HSE06 predicts that near-interface V_Si in a SiO2/Si0.75Ge0.25(001) stack (Si0.75Ge0.25 strained to Si) (2.2 angstroms inside the Si0.75Ge0.25 from interface 1, at a site with 1 Ge and 3 Si bonds) (remark: one site in one model) has a total spin moment in charge state -2 of 0.00 μB and a shortest interatomic distance across the vacant site, Si-Ge, for charge state q = -2 of 2.56 Å.
HSE06 predicts that S substituted for the threefold-coordinated N of a dangling bond backed by three Ga, near the interface of SiO2 with the polar faces of GaN (N-face GaN(000-1)/SiO2, interface no. 2, 1.1 Å on the GaN side) (remark: one site in one model) has a total spin moment in charge state 0 of 0.00 μB, a nearest-neighbor distance of the S atom, to Ga, charge state 0 of 2.191 Å and an IAO charge of the S atom, charge state 0 of -0.14 e.
HSE06 gives Zr replacing Si near the interface of (100)-oriented orthorhombic Hf0.5Zr0.5O2 on amorphous SiO2 (d = 1.5 Å from interface 1 into a-SiO2, local coordination 4 × O) (remark: one site in one model) a total spin moment in charge state -1 of 1 μB, a nearest-neighbor distance of the Zr atom, to O, charge state -1 of 1.910 Å, an IAO charge of the Zr atom, charge state -1 of 1.60 e and a maximum Hirshfeld spin moment on a single atom (Zr), charge state -1 of 0.64 μB.
r2SCAN gives an interstitial Sc in 42% H a-SiC:H (q = +1 e, averaged over the simulation cells) (remark: the glass is a bond-switching model) a total magnetic moment in the initial state of migration of 0.0 μB, a closest-atom distance from Sc at the starting site for migration of 1.91 Å and an E_strain of the glass (initial state of migration) of 3.56 eV.